| formula | space group | case | functional | result |
|---|---|---|---|---|
| Mn3Ag | Cmcm | double counting: fixed, kelvin: 600 | PBEsol+DMFT at 600 K with a fixed double counting | magnetic ions' share of the states at the poorer edge of the gap by DMFT, taken as 0 if there is no gap or a wide band sets it 0.00 %; mean lasting moment of the Mn atoms by DMFT 3.70 μB |
| CsGeI3 | P212121 | (012) surface | r²SCAN | surface energy 0.1 J/m2 |
| FeIn2Te4 | Pmn21, no. 31 | - | r²SCAN | largest atomic moment 3.32 μB; magnetisation 0.00 T; lead of parallel spins over the best other order -95 meV per magnetic atom |
| Mn3Ni | P4/mmm, no. 123 | - | r²SCAN | volume 14 Å³/atom |
| K3MnGa2O6(OH)4 | C2 | - | HSE | calculated band gap 2.0 eV |
| N4Si2V | P63/mmc, no. 194 | double counting: following, bands: pbesol, kelvin: 600 | PBEsol+DMFT at 600 K, paramagnetic | paramagnet's gap by DMFT 0.0 eV; mass enhancement by DMFT 1.90; electronic heat capacity coefficient γ by DMFT, per formula unit 15.1 mJ/(mol K²); paramagnet's largest lasting local moment along one axis by DMFT 0.50 μB; largest instantaneous local moment along one axis by DMFT 1.68 μB |
| B34O9S28 | R3, no. 146 | - | r²SCAN+rVV10 | density 2.50 g/cm³; energy above competing phases 32 meV/atom; cohesive energy 5.49 eV/atom |
| O3Ti2 | Im-3m, no. 229 | - | r²SCAN | net magnetic moment 0.0 μB/atom |
| NiBSb2 | P2/m | - | r²SCAN+rVV10 | volume 18 Å³/atom |
| Al2Fe6ScTi2Y | Pm, no. 6 | double counting: fixed, bands: pbesol, kelvin: 600 | PBEsol+DMFT at 600 K with a fixed double counting | magnetic ions' share of the states at the poorer edge of the gap by DMFT, taken as 0 if there is no gap or a wide band sets it 0.00 % |
| TiP3N6 | P21212 | - | r²SCAN+rVV10 | density 3.44 g/cm³; energy above competing phases 73 meV/atom; cohesive energy 5.16 eV/atom |
| Au6MnZn | Cmcm, no. 63 | - | r²SCAN | net magnetic moment 0.0 μB/atom |